DFT results

crystal, space group, system, method, N(E) within ~0.4 eV of EF [states/eV per atom]
tetragonal K2NbCl6, No. 128, "Br-on-Cl substitution (Br_Cl) (1-fold site), 1-in-24 replacement", AM05, 0.802